Au$_2$Bi$_2$SnSb in Pmm2 by PW91 -> near-Fermi-level density of states (DOS, window half-width ≈ 0.4 eV) 0.352 states/eV per atom
TaFe$_6$Si$_6$ in P6/mmm by DFT-PBE (remark: not the ground state) -> near-Fermi-level density of states (DOS, window half-width ≈ 0.4 eV) 0.854 states/eV per atom, electron spin polarization in an energy window around E$_F$ -46.25 %, largest atomic spin magnetic moment 1.242 Bohr magnetons
Co3NiSi8 in Pmmm, +3% uniaxial strain along [001] by PW91 -> near-Fermi-level density of states (DOS, window half-width ≈ 0.4 eV) 0.281 states/eV per atom
TiZr$_2$Al in R-3m by DFT-PBE -> near-Fermi-level density of states (DOS, window half-width ≈ 0.4 eV) 1.004 states/eV per atom, largest atomic spin magnetic moment 1.218 Bohr magnetons